Simulation summary

HfZnN2 in P3m1 | HSE | n-type Fermi surface complexity factor Nv*K* from HSE06: 9.6 | smallest principal electron effective mass (HSE06): 0.66 m0 | HSE06 conduction-band effective mass in the heavy-mass direction: 2.41 m0 | minimum same-k energy spacing from the lowest conduction band to the next near the conduction band minimum in HSE06: 1.78 eV | assured electron Fermi-surface complexity factor Nv*K* at the HSE06 level: 8.6 | assured conduction-band density of states effective mass at the HSE06 level: 3.47 m0
ZnHg2Te3 in Cc | r2SCAN+rVV10 | bulk modulus K: 46 GPa
MnCd3Te4 in Pmm2 | HSE | calculated electronic band gap: 1.91 eV
ZrHf4N4 (310) surface in I4/m | r²SCAN | surface formation energy: 1.69 J/m^2
Ga3RuZr2 in Cm | r²SCAN | net magnetization: 0.00 Bohr magnetons per atom
ordered Mg0.5Hg0.5Te in P-4m2 | HSE | net magnetization: 0.00 Bohr magnetons per atom
LaAgO2 in R-3m | Boltzmann equation in r2SCAN | fractional contribution of intermode tunnelling to κph at room temperature from the phonon Boltzmann equation in r2SCAN: 1.37 % | ratio of κL in the most conductive direction to that in the least conductive at room temperature (Boltzmann transport, r²SCAN): 1.20 | 300 K lattice thermal conductivity (LTC) in the lowest-κ direction from r2SCAN Boltzmann transport calculations: 7.70 W/m-K | mean relative phonon linewidth at room temperature (r2SCAN): 2.7 % | average lattice thermal conductivity at room temperature (r2SCAN): 8.21 W/m-K
CrV12Si3 in Pmmm | r²SCAN (remark: the magnetic order is undecided) | largest atomic magnetic moment: 1.17 μ_B | saturation magnetic polarisation Js: 0.06 T | absolute spin polarisation at the Fermi level: 14 % | lowest energy among non-FM spin configurations, referenced to FM: 8 meV per magnetic atom
wurtz-stannite ZnCu2SiS4 | DD-r2SCANH with spin-orbit coupling | calculated electronic band gap: 2.86 eV; vs measured: band gap 2.94 eV (orthorhombic, wurtzite-derived)
OsSn in P213 | Boltzmann equation in r2SCAN | fractional contribution of intermode tunnelling to κph at room temperature from the phonon Boltzmann equation in r2SCAN: 3.53 % | ratio of κL in the most conductive direction to that in the least conductive at room temperature (Boltzmann transport, r²SCAN): 1.00 | 300 K lattice thermal conductivity (LTC) in the lowest-κ direction from r2SCAN Boltzmann transport calculations: 3.41 W/m-K | mean relative spectral width of the phonon modes at room temperature from Boltzmann transport theory at the r²SCAN level: 1.46 % | average lattice thermal conductivity at room temperature (r2SCAN): 3.41 W/m-K
L12 Ni3Si | r²SCAN | E_form: -0.43 eV per atom; vs measured: formation enthalpy -35.5 kcal/mol (β', cubic)
ZnLa2O4 in Pnma | HSE | E_form: -2.93 eV per atom
In2Pd8Te in P4/mmm | r²SCAN | net magnetization: 0.00 Bohr magnetons per atom
Al4HfC4 in P-3m1 | r²SCAN | ⟨ε2^inter⟩ (λ = 800–2500 nm): 3.5 | volume-normalized absorption cross-section of a small spherical particle in water, averaged over λ = 700–1350 nm: 3.4 μm² per μm³ | volume-normalized absorption cross-section of a small spherical particle in water, averaged over λ = 400–700 nm: 10.5 μm² per μm³
Al3Ca2 in R-3m, spin-orbit: if heavy | anisotropic Eliashberg theory in r2SCAN | anisotropic Eliashberg Tc with the r2SCAN functional (incl. SOC correction, if any): 0.0 K
Al4ThC4 (130) surface in I4/m | r²SCAN | ionization energy: 4.24 eV
AuAsO4 in C2/c | r2SCAN+rVV10 | net magnetization: 0.00 Bohr magnetons per atom
SnLa2Te in I41/amd | r²SCAN | density: 6.16 g/cc | formation energy ΔEcp relative to the most competing phases: -3 meV per atom | E_coh per atom: 4.78 eV per atom | total density of states (TDOS) at EF: 0.16 per eV per atom
PdMnO4 (100) surface in Cmmm | r²SCAN | WF: 7.13 eV
AlZnHf in Imma | r²SCAN | E_form: -0.44 eV per atom
cinnabar-type HgSe in P3221 | r2SCAN+rVV10 | E_form: -0.25 eV per atom; vs measured: HgSe (sphalerite, F-43m): formation enthalpy -0.304 eV/atom
Ra2Si in Pnma | r2SCAN, harmonic | lowest zone-centre optical mode frequency calculated with r2SCAN (negative if imaginary): 30 1/cm | r2SCAN maximum zone-center phonon frequency without the nonanalytic correction: 201 1/cm | lowest r2SCAN phonon frequency at zone-boundary points q = G/2 (negative if imaginary): 19 1/cm | most negative vibrational frequency with the r2SCAN meta-GGA (0 if all frequencies are real): 0 1/cm | maximum phonon wavenumber at the r2SCAN level: 209 1/cm | first moment of the normalized r2SCAN phonon density of states: 89 1/cm
Ti3Sr2O8 in Pmmn | DD-r2SCANH with spin-orbit coupling | lowest direct band-to-band transition energy minus band gap in DD-r2SCANH: 0.18 eV
PrSr2SbO6 (100) surface in Fm-3m | r²SCAN (remark: perhaps lowered by a distortion) | surface formation energy: 1.03 J/m^2